Simulation summary

* a-Al₂O₃/a-InGaZnO₄ stack, Ga atom (bonded to 4 O at 1.80 to 1.94 Å; bonded to the added O; 5.4 Å into the amorphous InGaZnO4 from the interface) at interstitial O (charge 0; 5.3 Å into the amorphous InGaZnO4 from the interface) in a stack: r2SCAN ΔSCF on HSE06 geometries (remark: atoms' shifts narrowly missed their lab check; one small model of the interface; includes a wider rearrangement of the stack) Ga 2p core-level shift relative to the same atom in the defect-free structure 0.13 eV
* amorphous InGaO_x (In/Ga = 1/2), Ga atom (neighbours O at 1.93, 1.96, 2.04 and 2.08 Å; H at 1.57 Å; nearest metal Ga at 2.98 Å; 1.57 Å from the defect) at an O vacancy holding two H (charge +2; as one H on metal and a hydroxyl; the missing O was bonded to 3 Ga; nearest metals Ga at 1.8 Å, Ga at 2.3 Å, Ga at 2.7 Å, Ga at 3.0 Å and Ga at 3.0 Å): LAK ΔSCF on r2SCAN geometries (remark: not checked against measurements; a learned potential made the glass; without the cell's charged background, about 0.2 eV higher per unit of positive charge) Ga 2p core-level binding energy shift relative to the Ga average in the defect-free film 0.39 eV
* amorphous In-Ga-Zn-O (In:Ga:Zn = 3:1:2), Ga atom (with a share of the trapped electrons; neighbours O at 1.90, 1.91 and 1.92 Å; nearest metal In at 2.63 Å; 1.53 Å from the defect) at an O vacancy with one H 2.8 Å away (charge -1; as H on metal; the missing O was bonded to 1 In, 1 Ga and 2 Zn; the metals nearest to the vacant site are Ga at 1.5 Å, In at 1.8 Å, Zn at 2.7 Å, Zn at 2.9 Å and Zn at 3.0 Å): r2SCAN ΔSCF (remark: not checked against measurements; a learned potential made the glass; it may ionize in a larger cell; metals trap two of the electrons, and in HSE06 such forms are almost never as stable as charge +1; without the cell's charged background, about 0.2 eV higher per unit of positive charge) Ga 2p core-level binding energy shift relative to the Ga average in the defect-free film -0.66 eV
* amorphous GaZnO_x (Ga/Zn = 1/5), Ga atom (neighbours O at 1.81, 1.82 and 1.82 Å; H at 1.74 Å; nearest metal Ga at 3.03 Å; 1.74 Å from the defect) at an O vacancy holding one H (charge +1; as H on metal; the missing O was bonded to 2 Ga and 1 Zn; nearest metals Ga at 1.9 Å, Ga at 2.0 Å, Zn at 2.6 Å, Zn at 3.0 Å and Zn at 3.4 Å): r2SCAN ΔSCF (remark: not checked against measurements; a learned potential made the glass; without the cell's charged background, about 0.2 eV higher per unit of positive charge) Ga 2p core-level binding energy shift relative to the Ga average in the defect-free film 0.42 eV
* GaP, defect pair of a phosphorus vacancy defect and an interstitial hydrogen atom, charge 0, atom: Ga with 3 P at 2.38 to 2.56 Å and 1 Ga at 2.81 Å, 2.0 Å from the defect: r2SCAN ΔSCF (remark: such values missed their lab check, which had only other elements; one k-point can split like atoms by about 0.3 eV) Ga 2p binding energy shift with respect to the pristine bulk -0.29 eV, Ga 2p BE shift due to initial-state effects, relative to the perfect lattice -0.17 eV, final-state contribution to the Ga 2p core-level shift relative to the perfect crystal -0.12 eV
* beta-Ga₂O₃, defect pair of a substitutional zinc impurity at the gallium site and an oxygen vacancy defect, charge -1, on the O site with 3 Ga at 1.84 to 1.94 Å and the Ga site with 6 O at 1.94 to 2.07 Å, atom: Ga with 3 O at 1.89 to 1.94 Å and 1 Ga at 2.49 Å, 1.6 Å from the defect: HSE06 ΔSCF on r2SCAN geometries (remark: such values missed their lab check, which had only other elements) Ga 2p core-level shift relative to the same site in the perfect crystal -0.70 eV, Ga 2p core-level shift with respect to the site-averaged pristine bulk value -0.65 eV
* amorphous In-Ga-Zn-O (In:Ga:Zn = 2:1:1), Ga atom (neighbours O at 1.95, 1.96, 1.97, 2.11 and 2.13 Å; H at 1.61 Å; nearest metal Zn at 2.77 Å; 1.61 Å from the defect) at interstitial H (charge -1; as H on metal; nearest metals Ga at 1.6 Å, In at 2.6 Å, Ga at 2.7 Å, Zn at 2.7 Å and Ga at 2.8 Å): HSE06 ΔSCF on r2SCAN geometries (remark: not checked against measurements; a learned potential made the glass; usually not the lowest form at this charge; without the cell's charged background, about 0.2 eV higher per unit of positive charge) Ga 2p core-level binding energy shift relative to the Ga average in the defect-free film -0.88 eV
* amorphous Ga-Zn oxide (Ga:Zn = 1:1), Ga atom (neighbours O at 1.80, 1.83 and 1.89 Å; H at 1.65 Å; nearest metal Zn at 3.11 Å; 1.65 Å from the defect) at an O vacancy holding one H (charge -1; as H on metal; the missing O was bonded to 2 Ga and 2 Zn; nearest metals Ga at 1.7 Å, Zn at 2.1 Å, Ga at 2.3 Å, Zn at 2.4 Å and Zn at 2.8 Å): r2SCAN ΔSCF (remark: not checked against measurements; a learned potential made the glass; it may ionize in a larger cell; metals trap two of the electrons; without the cell's charged background, about 0.2 eV higher per unit of positive charge) Ga 2p core-level binding energy shift relative to the Ga average in the defect-free film -0.18 eV
* amorphous In-Ga-Zn-O (In:Ga:Zn = 1:3:6), Ga atom (with a share of the trapped electrons; neighbours O at 1.88, 1.94, 1.98 and 2.15 Å; nearest metal In at 2.59 Å; 2.0 Å from the defect) at an O vacancy holding one H (charge -1; as H on metal; the missing O was bonded to 1 In, 1 Ga and 2 Zn; nearest metals Zn at 1.9 Å, Zn at 2.0 Å, Ga at 2.0 Å, In at 2.2 Å and Zn at 2.8 Å): r2SCAN ΔSCF (remark: not checked against measurements; a learned potential made the glass; it may ionize in a larger cell; metals trap two of the electrons, and in HSE06 such forms are almost never as stable as charge +1; without the cell's charged background, about 0.2 eV higher per unit of positive charge) Ga 2p core-level binding energy shift relative to the Ga average in the defect-free film -0.77 eV
* amorphous In-Ga oxide (In:Ga = 1:5), Ga atom (neighbours O at 1.81, 1.82, 1.86 and 1.92 Å; nearest metal Ga at 2.76 Å; 2.17 Å from the defect) at an O vacancy (charge +2; the missing O was bonded to 1 In and 2 Ga; nearest metals Ga at 2.2 Å, In at 2.3 Å, Ga at 2.7 Å, Ga at 2.9 Å and Ga at 3.3 Å): r2SCAN ΔSCF (remark: not checked against measurements; a learned potential made the glass; without the cell's charged background, about 0.2 eV higher per unit of positive charge) Ga 2p core-level binding energy shift relative to the Ga average in the defect-free film 0.55 eV
* amorphous In-Ga-Zn-O (In:Ga:Zn = 1:2:1), Ga atom (neighbours O at 1.84, 1.85 and 1.86 Å; H at 1.62 Å; nearest metal Zn at 3.00 Å; 1.62 Å from the defect) at an O vacancy holding two H (charge +2; as one H on metal and a hydroxyl; the missing O was bonded to 2 Ga and 1 Zn; nearest metals Ga at 1.7 Å, Zn at 2.1 Å, Ga at 2.9 Å, Ga at 3.1 Å and Zn at 3.3 Å): HSE06 ΔSCF on r2SCAN geometries (remark: not checked against measurements; a learned potential made the glass; includes a lasting rearrangement of the glass; without the cell's charged background, about 0.2 eV higher per unit of positive charge) Ga 2p core-level binding energy shift relative to the Ga average in the defect-free film 0.06 eV
* amorphous In-Ga-Zn-O (In:Ga:Zn = 1:4:1), Ga atom (with a share of the trapped electrons; neighbours O at 1.88, 1.89 and 2.01 Å; nearest metal Ga at 2.43 Å; 1.48 Å from the defect) at an O vacancy (charge 0; the missing O was bonded to 3 Ga; nearest metals Ga at 1.5 Å, Ga at 1.6 Å, Ga at 2.6 Å, Ga at 3.5 Å and Zn at 3.5 Å): LAK ΔSCF on r2SCAN geometries (remark: not checked against measurements; a learned potential made the glass) Ga 2p core-level binding energy shift relative to the Ga average in the defect-free film -0.43 eV
* a-HfO₂/a-InGa₃Zn₂O₈ stack, Ga atom (bonded to 4 O at 1.76 to 1.89 Å; 2.8 Å from the defect's centre; 2.0 Å into the amorphous InGa3Zn2O8 from the interface) at an O vacancy with added F (charge +1; 1.1 Å into the amorphous InGa3Zn2O8 from the interface) in a stack: PBEsol ΔSCF on HSE06 geometries (remark: atoms' shifts narrowly missed their lab check; one small model of the interface; includes a wider rearrangement of the stack) Ga 2p XPS peak shift toward higher binding energy from the average position inside the amorphous InGa₃Zn₂O₈ before the defect is introduced -0.19 eV, Ga 2p binding energy shift due to initial-state effects, relative to the line averaged over the interior of the amorphous InGa₃Zn₂O₈ before the defect is introduced -0.19 eV, screening contribution to the Ga 2p binding-energy shift with respect to the average inside the a-InGa₃Zn₂O₈ without the defect 0.00 eV
* a-Al₂O₃/a-InGa₃Zn₂O₈ stack, Ga atom (bonded to 3 O at 1.86 to 1.98 Å and 1 Zn at 2.39 Å; 1.4 Å from the defect's centre; 0.6 Å into the amorphous InGa3Zn2O8 from the interface) at an O vacancy (charge 0; 0.2 Å into the amorphous InGa3Zn2O8 from the interface) in a stack: HSE06 ΔSCF (remark: atoms' shifts narrowly missed their lab check; one small model of the interface) Ga 2p XPS peak shift toward higher binding energy from the average position inside the amorphous InGa₃Zn₂O₈ before the defect is introduced -0.79 eV
* amorphous GaZnO_x (Ga/Zn = 5/1), Ga atom (with a share of the trapped electrons; neighbours O at 1.90, 1.93 and 1.95 Å; nearest metal Ga at 2.41 Å; 3.92 Å from the defect) at interstitial H (charge -1; as a hydroxyl; nearest metals Zn at 2.5 Å, Ga at 2.5 Å, Ga at 2.6 Å, Ga at 2.6 Å and Ga at 2.8 Å): LAK ΔSCF on r2SCAN geometries (remark: not checked against measurements; a learned potential made the glass; metals trap two of the electrons; without the cell's charged background, about 0.2 eV higher per unit of positive charge) Ga 2p core-level binding energy shift relative to the Ga average in the defect-free film -0.27 eV
* amorphous InGaO_x (In/Ga = 2/1), Ga atom (with a share of the trapped electrons; neighbours O at 1.88, 1.94 and 1.95 Å; nearest metal In at 2.73 Å; 1.62 Å from the defect) at an O vacancy holding one H (charge -1; as H on metal; the missing O was bonded to 2 In and 1 Ga; nearest metals Ga at 1.6 Å, In at 1.9 Å, In at 2.4 Å, In at 3.1 Å and Ga at 3.1 Å): LAK ΔSCF on r2SCAN geometries (remark: not checked against measurements; a learned potential made the glass; metals trap two of the electrons, and in HSE06 such forms are almost never as stable as charge +1; without the cell's charged background, about 0.2 eV higher per unit of positive charge) Ga 2p core-level binding energy shift relative to the Ga average in the defect-free film -0.54 eV
* pseudomorphic Al₀.₂₅Ga₀.₇₅N/GaN(0001), Ga atom (bonded to 3 N at 1.86 to 1.87 Å; 2.4 Å from the defect's centre; 6.0 Å into the GaN from the interface at the Ga face (0001) of GaN) at an N vacancy (charge +3; 6.2 Å into the GaN from the interface at the N face (000-1) of GaN) in a stack: HSE06 ΔSCF (remark: atoms' shifts narrowly missed their lab check; one small model of the interface; the alloy is an ordered stand-in) Ga 2p core-level shift relative to the same atom in the defect-free structure 1.95 eV
* amorphous Ga-Zn oxide (Ga:Zn = 2:1), Ga atom (neighbours O at 1.82, 1.84, 1.84 and 1.90 Å; nearest metal Zn at 3.05 Å), defect-free, quenched sample 3: LAK ΔSCF on r2SCAN geometries (remark: not checked against measurements; a learned potential made the glass) Ga 2p core-level binding energy shift relative to the Ga average in the defect-free film 0.03 eV
* amorphous In-Ga-Zn-O (In:Ga:Zn = 10:1:1), Ga atom (with a share of the trapped electrons; neighbours O at 1.89, 1.89 and 1.95 Å; nearest metal In at 2.88 Å; 1.5 Å from the defect) at an O vacancy (charge 0; the missing O was bonded to 3 In and 1 Ga; nearest metals Ga at 1.5 Å, In at 2.2 Å, In at 2.2 Å, In at 2.8 Å and In at 3.6 Å): HSE06 ΔSCF on r2SCAN geometries (remark: not checked against measurements; a learned potential made the glass; the structure isn't a minimum in HSE06; includes a lasting rearrangement of the glass) Ga 2p core-level binding energy shift relative to the Ga average in the defect-free film -0.51 eV
* amorphous In-Ga-Zn oxide (In:Ga:Zn = 1:3:2), metal with a share of the trapped electrons at an O vacancy holding one H (charge -1; with two electrons trapped on metals): HSE06 ΔSCF on r2SCAN geometries (remark: not checked against measurements; a learned potential made the glass; without the cell's charged background, about 0.2 eV higher per unit of positive charge; some sites may ionize in a larger cell; some sites aren't minima in HSE06; some sites include a lasting rearrangement of the glass; most sites are probably less stable than at charge +1) mean Ga 2p core-level binding-energy shift over 22 Ga sites (relative to the Ga mean in the defect-free film) -0.56 eV, lowest Ga 2p binding energy shift among 22 Ga sites with respect to the Ga average in the defect-free film -1.42 eV, Ga 2p core-level shift (CLS) from the mean Ga 2p BE of the defect-free film, maximum across the 22 sites that are Ga 0.08 eV
* amorphous In-Ga-Zn-O (In:Ga:Zn = 4:1:1), Ga atom (neighbours O at 1.84, 1.85 and 1.87 Å; H at 1.59 Å; nearest metal Ga at 3.27 Å; 1.59 Å from the defect) at an O vacancy holding one H (charge +1; as H on metal; the missing O was bonded to 2 In and 1 Ga; nearest metals Ga at 1.7 Å, In at 2.4 Å, In at 2.6 Å, In at 3.3 Å and In at 3.6 Å): HSE06 ΔSCF on r2SCAN geometries (remark: not checked against measurements; a learned potential made the glass; without the cell's charged background, about 0.2 eV higher per unit of positive charge) Ga 2p core-level binding energy shift relative to the Ga average in the defect-free film 0.07 eV
* Al₂O₃-on-GaN heterostructure with (0001) substrate orientation, Ga atom (bonded to 1 O at 1.91 Å and 3 N at 1.93 to 1.94 Å; bonded to the added O; 1.7 Å into the GaN from the interface at the N face (000-1) of GaN) at an N dangling bond (backed by three Ga) with O in place of the N (charge 0; 1.2 Å into the GaN from the interface at the N face (000-1) of GaN) in a stack: HSE06 ΔSCF (remark: atoms' shifts narrowly missed their lab check; one small model of the interface; the glass has partly ordered) ΔEB(Ga 2p) with respect to the mean EB inside the GaN without the defect 0.41 eV
* amorphous In-Ga-Zn-O (In:Ga:Zn = 3:2:1), Ga atom (neighbours O at 1.84, 1.92, 2.00 and 2.02 Å; H at 1.75 Å; nearest metal In at 3.04 Å; 1.75 Å from the defect) at an O vacancy holding one H (charge +1; as H on metal; the missing O was bonded to 2 In and 1 Ga; nearest metals Ga at 1.8 Å, In at 2.2 Å, In at 2.3 Å, In at 3.6 Å and Ga at 3.7 Å): HSE06 ΔSCF on r2SCAN geometries (remark: not checked against measurements; a learned potential made the glass; without the cell's charged background, about 0.2 eV higher per unit of positive charge) Ga 2p core-level binding energy shift relative to the Ga average in the defect-free film -0.09 eV
* Al₂O₃/In₀.₅Ga₀.₅As(001) with the substrate ending in a cation plane, Ga atom (bonded to 2 O at 1.84 to 1.85 Å and 2 As at 2.42 to 2.46 Å; 1.9 Å from the defect's centre; 0.9 Å into the In0.5Ga0.5As from the interface) at an O vacancy (charge +2; at the interface) in a stack: r2SCAN ΔSCF on HSE06 geometries (remark: atoms' shifts narrowly missed their lab check; one small model of the interface; the alloy is an ordered stand-in) ΔEB(Ga 2p) with respect to the mean EB inside the In₀.₅Ga₀.₅As without the defect 0.02 eV